Task: estimate the PBEsol result for ordered LiTa0.5Nb0.5Se3 [#146].
Answer: cell volume per atom 21.4 Å³/atom